Calculated properties

HSE gives wurtzite AlSb [#186] (+0.5% equibiaxial strain in (11-20)) a calculated Eg (direct) of 1.474 eV. When unstrained AlSb (zincblende, F-43m) is measured, the smallest direct gap is 2.3 eV (295 K, critical point E0, electroreflectance).
GGA-PBEsol predicts that trigonal AuCoSn2 [#156] has a calculated VBM–CBM gap of 0.00 eV.
GGA-PBE predicts that monoclinic PtNiSi2 [#4] (+3% equibiaxial strain in (001)) has a near-Fermi-level density of states (DOS, window half-width ≈ 0.4 eV) of 0.323 states/eV per atom and a mean in-plane normal stress in the tension-positive convention of 4.019 GPa.
GGA-PBE gives a freestanding sheet of TiSeTe (keeping the ZrSeTe lattice) an ionization potential (IP) of 4.97 eV.